{"formula": "MnMo₂S₄", "sg": "C2/m", "xc": "DFT (r2SCAN)", "volume [Å³ per atom]": 17.1}
{"formula": "BiAsSe₃", "sg": "R3m", "xc": "GW (G₀W₀@r2SCAN)", "computed least direct gap [eV]": 0.71, "quasiparticle weight at valence top": 0.75, "quasiparticle weight at conduction bottom": 0.77, "computed band gap with spin-orbit coupling [eV]": 0.44, "computed least direct gap with spin-orbit coupling [eV]": 0.44}